Calculated properties

According to rev-vdW-DF2//r2SCAN+rVV10, the etch step (*Ge)(*Si)(*SiH)SiH + F2(g) → (*Ge)(*SiH)SiHF + *SiF (F2 breaking the Si-Si back bond; Ge in place of one of the site's Si neighbours) on H-terminated Si(100)-(2×1), one H per dimer atom (1.18 nm² surface cell) (remark: not checked against measurements) has an energy of the product relative to the separated reactants of -6.63 eV. At the optB88-vdW//rev-vdW-DF2 level, the dissociation step *SiH2(CH3)2 → *SiH2CH3 + *CH3 on the (110) facet of Mo (remark: not checked against measurements) shows an energy of reaction with all species adsorbed separately of -0.48 eV.